HfO2 (hafnium oxide) [P21/c], baddeleyite structure, axes a < b < c, β = 100°, in tension along [10-1], other stresses relaxed
functional: r²SCAN
shortest Hf–O bond length at peak stress among bonds present in the unstrained crystal: 2.07 Å
maximum Hf–O bond length at peak stress (bonds as defined in the unstrained crystal): 2.34 Å
smallest oxygen–oxygen separation at maximum stress between atoms that were neighbours at zero strain: 2.55 Å
maximum O-O distance at maximum stress among pairs that are neighbors at zero strain: 2.59 Å

gaseous Hf(OMe)3(OtBu)
functional: PBE0-D3(BJ)
smallest Hf-O interatomic distance, central atom to ligand: 1.913 Å
maximum centre–ligand Hf–O bond distance: 1.916 Å
q(Hf) of the central atom, IAO: 1.56 e
net atomic charge of the central hafnium atom by Bader partitioning: 2.69 e